Calculated properties

[hybrid DFT (HSE06)] Rb2YGaBr6 (R-3) (remark: doubtful): effective mass of electrons = 0.76 m0